We ran r²SCAN+rVV10 on antipolar orthorhombic (Pbca) HfO2 with Y on 6.25% of the cation sites and compensating vacancies on 1.56% of the O sites, with the dopants filling adjacent cation planes in turn, normal to the polar phase's b axis (relaxed lattice, Hf30Y2O63 simulation cell) and found that its effective coordination number (ECN) of Y is 6.4, its average first-shell bond length of Y is 2.257 Å, its effective coordination number (ECN) of Hf is 6.7, its average first-shell bond length of Hf is 2.131 Å, its effective coordination number (ECN) of O is 3.4 and its average first-shell bond length of O is 2.134 Å.
When the antipolar Pbca phase of ZrO2 with Y substituted on 6.25% of the cation sites and 1.56% of the O sites vacant for charge compensation (polar-phase (111) in-plane lattice, ε∥ = -1%, this phase in its lowest-energy epitaxial orientation, single quasirandom Zr30Y2O63 supercell) is calculated with r²SCAN+rVV10, the effective coordination number (ECN) of Y is 6.4, the average first-shell bond length of Y is 2.249 Å, the effective coordination number (ECN) of Zr is 6.7, the average first-shell bond length of Zr is 2.141 Å, the effective coordination number (ECN) of O is 3.4 and the average first-shell bond length of O is 2.144 Å.
When monoclinic (P21/c) HfO2 with Y on 18.8% of the cation sites and compensating vacancies on 4.69% of the O sites (stress-free, one quasi-random Hf26Y6O61 cell) is calculated with r²SCAN+rVV10, the effective coordination number (ECN) of Y is 6.5, the average first-shell bond length of Y is 2.274 Å, the effective coordination number (ECN) of Hf is 6.4, the average first-shell bond length of Hf is 2.116 Å, the effective coordination number (ECN) of O is 3.3 and the average first-shell bond length of O is 2.137 Å.
When t-Hf0.5Zr0.5O2:Y (P42/nmc) with 12.5% Y on the cation sublattice and 3.12% charge-compensating V_O on the O sublattice (polar-phase (001) in-plane lattice, ε∥ = +2%, this phase in its lowest-energy epitaxial orientation, single quasirandom Hf14Zr14Y4O62 supercell) is calculated with r²SCAN+rVV10 (remark: the tetragonal cell is distorted, and is tetragonal only on average), the effective coordination number (ECN) of Y is 7.6, the average first-shell bond length of Y is 2.351 Å, the effective coordination number (ECN) of Hf is 6.1, the average first-shell bond length of Hf is 2.126 Å, the effective coordination number (ECN) of Zr is 6.3 and the average first-shell bond length of Zr is 2.146 Å.
We ran r²SCAN+rVV10 on (Y, Al) co-substituted perovskite SrTiO3 (6 Y on Sr sites and 6 Al on Ti sites per 8 formula units) (one quasi-random cell, stress-free, space group Pm) (remark: not checked against measurements) and found that its ECN of Y is 7.8, its maximum Y displacement from the ideal position is 0.30 Å, its average bond length dav of Al is 1.909 Å, its shortest bond distance involving aluminum is 1.885 Å, its ECN of Al is 6 and its maximum Al displacement from the ideal position is 0.04 Å.
We ran r²SCAN+rVV10 on monoclinic (P21/c) HfO2 with Y on 6.25% of the cation sites and Nb on 6.25% of the cation sites (clamped to the polar phase's (001) plane at -2% biaxial strain, in its own lowest orientation, one quasi-random Hf28Y2Nb2O64 cell) and found that its effective coordination number (ECN) of Y is 6.7, its average first-shell bond length of Y is 2.223 Å, its effective coordination number (ECN) of Hf is 6.6, its average first-shell bond length of Hf is 2.108 Å, its effective coordination number (ECN) of Nb is 6.3 and its average first-shell bond length of Nb is 2.025 Å.
When yttrium and tantalum co-doped ZrO2, monoclinic P21/c polymorph, 3.12% and 3.12% of cation sites respectively (cell and ions relaxed to zero stress, single Zr30YTaO64 SQS cell) is calculated with r²SCAN+rVV10, the effective coordination number (ECN) of Y is 6.8, the average first-shell bond length of Y is 2.254 Å, the effective coordination number (ECN) of Zr is 6.7, the average first-shell bond length of Zr is 2.142 Å, the effective coordination number (ECN) of Ta is 6.6 and the average first-shell bond length of Ta is 2.046 Å.
When P21/c ZrO2 co-doped with 6.25% Y and 3.12% Ge on the cation sublattice, charge-compensated by vacancies on 1.56% of O sites (cell and ions relaxed to zero stress, single Zr29Y2GeO63 SQS cell) is calculated with r²SCAN+rVV10, the effective coordination number (ECN) of Y is 6.6, the average first-shell bond length of Y is 2.258 Å, the effective coordination number (ECN) of Zr is 6.6, the average first-shell bond length of Zr is 2.138 Å, the effective coordination number (ECN) of Ge is 4.7 and the average first-shell bond length of Ge is 1.856 Å.
We ran r²SCAN+rVV10 on P21/c ZrO2 co-doped with 3.12% Y and 3.12% Ga on the cation sublattice, charge-compensated by vacancies on 1.56% of O sites (cell and ions relaxed to zero stress, single Zr30YGaO63 SQS cell) and found that its effective coordination number (ECN) of Y is 6.8, its average first-shell bond length of Y is 2.256 Å, its effective coordination number (ECN) of Zr is 6.6, its average first-shell bond length of Zr is 2.139 Å, its effective coordination number (ECN) of Ga is 4.5 and its average first-shell bond length of Ga is 1.954 Å.
When Y+Nb co-substituted HfO2 with the tetragonal P42/nmc structure (cation-site fractions: 12.5% Y, 12.5% Nb) (cell and ions relaxed to zero stress, single Hf24Y4Nb4O64 SQS cell) is calculated with r²SCAN+rVV10, the effective coordination number (ECN) of Y is 7.8, the average first-shell bond length of Y is 2.313 Å, the effective coordination number (ECN) of Hf is 6.7, the average first-shell bond length of Hf is 2.140 Å, the effective coordination number (ECN) of Nb is 4.4 and the average first-shell bond length of Nb is 1.919 Å.
When tetragonal (P42/nmc) ZrO2 with Y on 6.25% of the cation sites and Ta on 6.25% of the cation sites (clamped to the polar phase's (001) plane at -2% biaxial strain, in its own lowest orientation, one quasi-random Zr28Y2Ta2O64 cell) is calculated with r²SCAN+rVV10, the effective coordination number (ECN) of Y is 7.8, the average first-shell bond length of Y is 2.304 Å, the effective coordination number (ECN) of Zr is 6.7, the average first-shell bond length of Zr is 2.148 Å, the effective coordination number (ECN) of Ta is 4.6 and the average first-shell bond length of Ta is 1.941 Å.
We ran r²SCAN+rVV10 on polar orthorhombic (Pca21) ZrO2 with Y on 3.12% of the cation sites and F on 1.56% of the anion sites (cell and ions relaxed to zero stress, single Zr31YO63F SQS cell) and found that its effective coordination number (ECN) of Y is 6.9, its average first-shell bond length of Y is 2.250 Å, its effective coordination number (ECN) of Zr is 6.7, its average first-shell bond length of Zr is 2.147 Å, its effective coordination number (ECN) of O is 3.4 and its average first-shell bond length of O is 2.147 Å.
We ran r²SCAN+rVV10 on Y+Nb co-substituted HfO2 with the tetragonal P42/nmc structure (cation-site fractions: 6.25% Y, 6.25% Nb) (cell and ions relaxed to zero stress, single Hf28Y2Nb2O64 SQS cell) (remark: the tetragonal cell is distorted, and is tetragonal only on average) and found that its effective coordination number (ECN) of Y is 7.6, its average first-shell bond length of Y is 2.304 Å, its effective coordination number (ECN) of Hf is 6.6, its average first-shell bond length of Hf is 2.135 Å, its effective coordination number (ECN) of Nb is 4.5 and its average first-shell bond length of Nb is 1.927 Å.
We ran r²SCAN+rVV10 on tetragonal ZrO2 in P42/nmc with Y at 6.25% and Ti at 3.12% of the cation sites and O vacancies at 1.56% of the O sites for charge neutrality (cell and ions relaxed to zero stress, single Zr29Y2TiO63 SQS cell) and found that its effective coordination number (ECN) of Y is 7.8, its average first-shell bond length of Y is 2.318 Å, its effective coordination number (ECN) of Zr is 6.7, its average first-shell bond length of Zr is 2.156 Å, its effective coordination number (ECN) of Ti is 4.2 and its average first-shell bond length of Ti is 1.883 Å.
We ran r²SCAN+rVV10 on Y,Sc-codoped polar orthorhombic (Pca2_1) Hf0.5Zr0.5O2 with Y on 6.25% and Sc on 6.25% of the cation sites and compensating vacancies on 3.12% of the O sites (cell and ions relaxed to zero stress, single Hf14Zr14Y2Sc2O62 SQS cell) (remark: the polar phase is strongly distorted) and found that its effective coordination number (ECN) of Y is 7.1, its average first-shell bond length of Y is 2.295 Å, its effective coordination number (ECN) of Hf is 6.6, its average first-shell bond length of Hf is 2.127 Å, its effective coordination number (ECN) of Zr is 6.5 and its average first-shell bond length of Zr is 2.146 Å.
We ran r²SCAN+rVV10 on Y+Ta co-substituted Hf0.5Zr0.5O2 with the tetragonal P42/nmc structure (cation-site fractions: 6.25% Y, 6.25% Ta) (cell and ions relaxed to zero stress, single Hf14Zr14Y2Ta2O64 SQS cell) and found that its effective coordination number (ECN) of Y is 7.7, its average first-shell bond length of Y is 2.307 Å, its effective coordination number (ECN) of Hf is 6.5, its average first-shell bond length of Hf is 2.134 Å, its effective coordination number (ECN) of Zr is 6.7 and its average first-shell bond length of Zr is 2.155 Å.
When Y-doped polar orthorhombic (Pca2_1) Hf0.5Zr0.5O2 with Y on 6.25% of cation sites, compensating vacancies on 1.56% and uncompensated vacancies on 1.56% of the O sites (cell and ions relaxed to zero stress, single Hf15Zr15Y2O62 SQS cell) is calculated with r²SCAN+rVV10, the effective coordination number (ECN) of Y is 6.4, the average first-shell bond length of Y is 2.258 Å, the effective coordination number (ECN) of Hf is 6.6, the average first-shell bond length of Hf is 2.129 Å, the effective coordination number (ECN) of Zr is 6.4 and the average first-shell bond length of Zr is 2.139 Å.
We ran r²SCAN+rVV10 on antipolar orthorhombic (Pbca) ZrO2 where Y occupies 6.25% of the cation sites and the O sublattice has 1.56% compensating and 1.56% uncompensated vacancies (cell and ions relaxed to zero stress, single Zr30Y2O62 SQS cell) and found that its effective coordination number (ECN) of Y is 6.4, its average first-shell bond length of Y is 2.257 Å, its effective coordination number (ECN) of Zr is 6.6, its average first-shell bond length of Zr is 2.146 Å, its effective coordination number (ECN) of O is 3.4 and its average first-shell bond length of O is 2.149 Å.
We ran r²SCAN+rVV10 on Y-doped m-ZrO2 (P21/c), 6.25 cat% Y, with 1.56% compensating O vacancies (cell and ions relaxed to zero stress, single Zr30Y2O63 SQS cell) and found that its effective coordination number (ECN) of Y is 6.8, its average first-shell bond length of Y is 2.270 Å, its effective coordination number (ECN) of Zr is 6.6, its average first-shell bond length of Zr is 2.138 Å, its effective coordination number (ECN) of O is 3.4 and its average first-shell bond length of O is 2.145 Å.
When P21/c Hf0.5Zr0.5O2 co-doped with 3.12% Al and 3.12% Y on the cation sublattice, charge-compensated by vacancies on 1.56% of O sites (cell and ions relaxed to zero stress, single Hf15Zr15AlYO63 SQS cell) is calculated with r²SCAN+rVV10, the effective coordination number (ECN) of Y is 6.7, the average first-shell bond length of Y is 2.254 Å, the effective coordination number (ECN) of O is 3.4 and the average first-shell bond length of O is 2.125 Å.
We ran r²SCAN+rVV10 on anatase TiO2 with 1 Y for Ti and 1 F for O in 16 formula units (lowest arrangement found, stress-free, space group Pm) (remark: not checked against measurements) and found that its ECN of Y is 5.8, its maximum Y displacement from the ideal position is 0.01 Å, its maximum O displacement from the ideal position is 0.38 Å and its maximum F displacement from the ideal position is 0.62 Å.
We ran r²SCAN+rVV10 on tetragonal (P42/nmc) HfO2 with Y on 12.5% of the cation sites and compensating vacancies on 3.12% of the O sites, with the dopants clustered on neighbouring sites (relaxed lattice, Hf28Y4O62 simulation cell) and found that its effective coordination number (ECN) of Y is 6.9, its average first-shell bond length of Y is 2.288 Å, its effective coordination number (ECN) of Hf is 6.7, its average first-shell bond length of Hf is 2.141 Å, its effective coordination number (ECN) of O is 3.4 and its average first-shell bond length of O is 2.153 Å.
When Y,P co-doped antipolar orthorhombic Pbca Hf0.5Zr0.5O2 with 9.38% Y and 9.38% P on the cation sites (cell and ions relaxed to zero stress, single Hf13Zr13Y3P3O64 SQS cell) is calculated with r²SCAN+rVV10, the effective coordination number (ECN) of Y is 6.6, the average first-shell bond length of Y is 2.280 Å, the effective coordination number (ECN) of Hf is 6.3, the average first-shell bond length of Hf is 2.117 Å, the effective coordination number (ECN) of Zr is 6.4 and the average first-shell bond length of Zr is 2.134 Å.
We ran r²SCAN+rVV10 on Y,Ga-codoped polar orthorhombic (Pca2_1) Hf0.5Zr0.5O2 with Y on 3.12% and Ga on 3.12% of the cation sites and compensating vacancies on 1.56% of the O sites (cell and ions relaxed to zero stress, single Hf15Zr15YGaO63 SQS cell) and found that its effective coordination number (ECN) of Y is 6.8, its average first-shell bond length of Y is 2.262 Å, its effective coordination number (ECN) of Hf is 6.7, its average first-shell bond length of Hf is 2.132 Å, its effective coordination number (ECN) of Zr is 6.6 and its average first-shell bond length of Zr is 2.140 Å.
We ran r²SCAN+rVV10 on antipolar orthorhombic (Pbca) HfO2 where Y occupies 6.25% of the cation sites and the O sublattice has 1.56% compensating and 1.56% uncompensated vacancies (cell and ions relaxed to zero stress, single Hf30Y2O62 SQS cell) and found that its effective coordination number (ECN) of Y is 6.9, its average first-shell bond length of Y is 2.283 Å, its effective coordination number (ECN) of Hf is 6.5, its average first-shell bond length of Hf is 2.125 Å, its effective coordination number (ECN) of O is 3.4 and its average first-shell bond length of O is 2.130 Å.
When P42/nmc-phase ZrO2 whose cation sites are 6.25% Y and whose anion sites are 3.12% F (cell and ions relaxed to zero stress, single Zr30Y2O62F2 SQS cell) is calculated with r²SCAN+rVV10, the effective coordination number (ECN) of Y is 7.6, the average first-shell bond length of Y is 2.287 Å, the effective coordination number (ECN) of Zr is 6.6, the average first-shell bond length of Zr is 2.153 Å, the effective coordination number (ECN) of O is 3.3 and the average first-shell bond length of O is 2.158 Å.
When polar orthorhombic (Pca21) ZrO2 with Y on 6.25% of the cation sites, compensating vacancies on 1.56% of the O sites and uncompensated vacancies on 3.12% of the O sites (stress-free, one quasi-random Zr30Y2O61 cell) is calculated with r²SCAN+rVV10, the effective coordination number (ECN) of Y is 6.2, the average first-shell bond length of Y is 2.278 Å, the effective coordination number (ECN) of Zr is 6.4, the average first-shell bond length of Zr is 2.142 Å, the effective coordination number (ECN) of O is 3.4 and the average first-shell bond length of O is 2.147 Å.
We ran r²SCAN+rVV10 on polar orthorhombic (Pca21) HfO2 with Y on 6.25% of the cation sites and F on 3.12% of the anion sites (cell and ions relaxed to zero stress, single Hf30Y2O62F2 SQS cell) and found that its effective coordination number (ECN) of Y is 6.9, its average first-shell bond length of Y is 2.249 Å, its effective coordination number (ECN) of Hf is 6.8, its average first-shell bond length of Hf is 2.132 Å, its effective coordination number (ECN) of O is 3.4 and its average first-shell bond length of O is 2.134 Å.
When tetragonal Hf0.5Zr0.5O2 in P42/nmc with Y at 12.5% and Ge at 6.25% of the cation sites and O vacancies at 3.12% of the O sites for charge neutrality (cell and ions relaxed to zero stress, single Hf13Zr13Y4Ge2O62 SQS cell) is calculated with r²SCAN+rVV10 (remark: the tetragonal cell is distorted, and is tetragonal only on average), the effective coordination number (ECN) of Y is 7.3, the average first-shell bond length of Y is 2.307 Å, the effective coordination number (ECN) of Hf is 6.7, the average first-shell bond length of Hf is 2.141 Å, the effective coordination number (ECN) of Zr is 6.5 and the average first-shell bond length of Zr is 2.146 Å.
We ran r²SCAN+rVV10 on tetragonal Hf0.5Zr0.5O2 in P42/nmc with Y at 3.12% and Gd at 3.12% of the cation sites and O vacancies at 1.56% of the O sites for charge neutrality (cell and ions relaxed to zero stress, single Hf15Zr15YGdO63 SQS cell) and found that its effective coordination number (ECN) of Y is 7.6, its average first-shell bond length of Y is 2.308 Å, its effective coordination number (ECN) of Hf is 6.6, its average first-shell bond length of Hf is 2.137 Å, its effective coordination number (ECN) of Zr is 6.9 and its average first-shell bond length of Zr is 2.162 Å.
When tetragonal (P42/nmc) ZrO2 with Y on 12.5% of the cation sites and F on 6.25% of the anion sites (stress-free, one quasi-random Zr28Y4O60F4 cell) is calculated with r²SCAN+rVV10, the effective coordination number (ECN) of Y is 7.5, the average first-shell bond length of Y is 2.288 Å, the effective coordination number (ECN) of Zr is 6.5, the average first-shell bond length of Zr is 2.150 Å, the effective coordination number (ECN) of O is 3.3 and the average first-shell bond length of O is 2.161 Å.
We ran r²SCAN+rVV10 on monoclinic (P21/c) HfO2 with Y on 3.12% of the cation sites, Gd on 3.12% of the cation sites and compensating vacancies on 1.56% of the O sites (stress-free, one quasi-random Hf30YGdO63 cell) and found that its effective coordination number (ECN) of Y is 6.7, its average first-shell bond length of Y is 2.249 Å, its effective coordination number (ECN) of Hf is 6.6, its average first-shell bond length of Hf is 2.125 Å, its effective coordination number (ECN) of Gd is 5.9 and its average first-shell bond length of Gd is 2.254 Å.